CrNbO<sub>4</sub> (No. 119) was studied in a learned potential, harmonic, on a structure that the potential relaxed and DFT didn't, where its lowest Γ-point optical phonon frequency from a machine-learned potential (negative if imaginary) equals 83 cm-1, its highest Γ-point phonon frequency without LO-TO splitting (machine-learning potential) equals 651 cm-1, its lowest phonon frequency at cell-doubling wavevectors from a machine-learning potential (negative if imaginary) equals 30 cm-1, its most negative phonon frequency (MLIP, 0 if no imaginary modes) equals 0 cm-1, its phonon ω<sub>max</sub> (MLIP) equals 905 cm-1 and its average vibrational frequency calculated with a machine-learned force field equals 398 cm-1.

Within r²SCAN+rVV10, ordered HgAs<sub>1.5</sub>P<sub>0.5</sub> (No. 8) (remark: without scattering by electrons; metallic, and in good metals electrons carry most of the heat; the lattice part leaves out scattering by electrons, so may be too high) is found to have a lattice contribution to the thermal conductivity along a at room temperature (Boltzmann transport, r2SCAN functional) of 3.56 W/m-K, a lattice thermal conductivity along the b axis at room temperature (BTE, r2SCAN) of 7.47 W/m-K, a c-axis κ<sub>lat</sub> at room temperature from first-principles Boltzmann transport (r²SCAN) of 9.51 W/m-K, a direction-averaged phonon thermal conductivity of the isotopically pure crystal at room temperature from the Boltzmann transport equation with r2SCAN of 6.13 W/m-K and a highest principal lattice thermal conductivity (LTC) at room temperature from an r2SCAN phonon BTE calculation of 9.52 W/m-K.

Within r²SCAN+rVV10, B1 TbSb is found to have a ΔE<sub>f</sub> of -1.41 eV/atom.

Au<sub>2</sub>SbAsTe<sub>2</sub> (No. 1) was studied in Boltzmann equation in r²SCAN+rVV10, where its fraction of the phonon thermal conductivity carried by interband tunneling at room temperature (r2SCAN BTE) equals 1.00 % and its mean phonon Γ/ω at room temperature (r2SCAN BTE) equals 1.10 %.

Within HSE06, with a core hole, FeSb<sub>2</sub>O(CO<sub>2</sub>)F<sub>11</sub> (No. 1) (element: O) is found to have a maximum O 1s XPS binding-energy difference ΔBE between sites (HSE06) of 1.68 eV.

Within r2SCAN meta-GGA, NiO<sub>2</sub> (No. 136) is found to have a max. atomic moment of 0.29 μ_B, a μ<sub>0M</sub> of 0.18 T, a Fermi-level spin polarization magnitude of 66 % and an energetic preference for ferromagnetism over the lowest-lying alternative ordering of 7 meV per magnetic atom.

Within r2SCAN meta-GGA, W<sub>12</sub>Si<sub>23</sub>Bi<sub>4</sub>As (No. 129) is found to have a ΔE<sub>f</sub> of -0.25 eV/atom.

PdGeSe (Pca21) was studied in r2SCAN meta-GGA, where its B<sub>0</sub> equals 108 GPa.

Within r2SCAN meta-GGA, Li3Nb7Pd2 (P4/mmm) (spin-orbit: if heavy) is found to have an α²F-weighted log-average phonon energy from r2SCAN, including any correction for SOC of 14.1 meV, a clean-limit λ<sub>L</sub> (r2SCAN, SOC-corrected where applicable) of 58 nm, a ξ<sub>0</sub> (clean limit, r2SCAN + any SOC correction) of 48 nm, a relative spread of the superconducting gap over the Fermi surface (r2SCAN, with any SOC correction) of 59 %, a λ × mean-squared phonon energy from r2SCAN (SOC correction included, if any) of 270 meV² and a μ₀H_c(0 K) of 90 mT.

Within optB86b-vdW, Ag2Bi4WO10 (Pc) is found to have a V/N of 14.9 Å^3/atom.

TiNi<sub>3</sub>H (No. 221) was studied in r²SCAN, from the Fermi surface, where its average plasma frequency ω<sub>p</sub> equals 2.71 eV.

Within r²SCAN with the coupling to phonons, Nb<sub>2</sub>ReRu (No. 225) is found to have a r2SCAN Sommerfeld coefficient of 15.21 mJ/(mol K²).